Calculated properties

According to r²SCAN, orthorhombic carnegieite NaAlSiO4 has an electron density of states mass of 0.50 m_e, an effective density of conduction states at 300 K of 8.7e+18 per cm³, a distance to the next conduction band of 0.70 eV, a hole mass of 6.3 m_e, a hole density of states mass of 5.8 m_e and an effective density of valence states at 300 K of 3.5e+20 per cm³.
At the r²SCAN+rVV10 level, C8H18N12 (space group No. 2) shows an electron density of states mass of 21 m_e, an effective density of conduction states at 300 K of 2.5e+21 per cm³, a distance to the next conduction band of 0.25 eV, a hole density of states mass of 16 m_e, an effective density of valence states at 300 K of 1.6e+21 per cm³ and a distance to the next valence band of 0.08 eV.
According to r²SCAN+rVV10, CsPOS2 (space group No. 71) has an electron density of states mass of 1.4 m_e, an effective density of conduction states at 300 K of 4.1e+19 per cm³, a distance to the next conduction band of 0.29 eV, a hole mass of 1.4 m_e, a hole density of states mass of 2.9 m_e and an effective density of valence states at 300 K of 1.3e+20 per cm³.
At the r²SCAN level, SrCe2ZnN4 (space group No. 63) shows an electron density of states mass of 12 m_e, an effective density of conduction states at 300 K of 1.1e+21 per cm³, a distance to the next conduction band of 0.00 eV, a hole mass of 1.6 m_e, a hole density of states mass of 4.4 m_e and an effective density of valence states at 300 K of 2.3e+20 per cm³.